Calculated properties

Q: What does HSEsol give for Cs16Hg7SnI8Br24 (Cm)?
A: The volume is 42.9 A^3/atom.

Task: estimate the r2SCAN meta-GGA result for Al$_{31}$Mn (Pm$\bar{3}$m, no. 221).
Answer: site magnetic moment (max.) 3.45 μB, μ_0M_s 0.07 T, absolute spin polarisation at the Fermi level 2 % and energetic preference for ferromagnetism over the lowest-lying alternative ordering 33 meV per magnetic atom

Q: What does HSE06 hybrid DFT give for MgAg$_2$GeO$_4$ (I$\bar{4}$, no. 82)?
A: The HSE06 hole complexity factor is 4.3, the smallest eigenvalue of the HSE06 hole effective mass tensor is 2.24 mₑ, the HSE06-calculated hole mass m$_h$ along the highest-mass direction is 47.69 mₑ, the smallest HSE06-calculated vertical energy distance from the hole band to the next band near the VB edge is 0.13 eV, the assured HSE06 complexity factor for holes is 4.0 and the assured hole DOS mass m$_{dh}$ calculated with the HSE06 hybrid functional is 6.96 mₑ.

Task: estimate the r2SCAN meta-GGA result for a neutral Mn monovacancy in Pt$_5$MnSi (P4/mmm, no. 123) (manganese chemical potential at its upper limit).
Answer: formation energy 3.37 eV

Q: What does r2SCAN+rVV10 give for MgNa$_2$Br$_4$ (Cmmm, no. 65)?
A: The magnetic moment is 0.00 μB/atom.

Q: What does r2SCAN meta-GGA give for Bi2MgSnO6 (No. 146)?
A: The bulk modulus B is 93 GPa.

Q: What does r2SCAN+U+rVV10 give for VBa$_2$O$_4$(110) surface (P2$_1$/c, no. 14)?
A: The surface energy per unit area is 0.86 J/m².

Task: estimate the optB86b-vdW result for hexagonal BiRb$_3$.
Answer: magnetic moment 0.00 μB/atom

Q: What does HSE06 hybrid DFT give for BaSb$_2$Se$_4$ (P2$_1$/c, no. 14)?
A: The theoretical E$_g$ (direct) is 1.93 eV and the theoretical energy gap including spin-orbit interaction is 1.66 eV.

Task: estimate the r2SCAN meta-GGA result for Hf$_4$BaSe$_8$ (R$\bar{3}$m, no. 166).
Answer: volume 29.8 A^3/atom

Task: estimate the DFT-LDA result for HgBi$_8$Ge$_7$Se$_{20}$ (P3m1, no. 156).
Answer: magnetic moment 0.00 μB/atom

Task: estimate the r2SCAN+rVV10 result for Sn$_2$Ni$_2$ZrSc (R3m, no. 160).
Answer: theoretical VBM–CBM gap 0.00 eV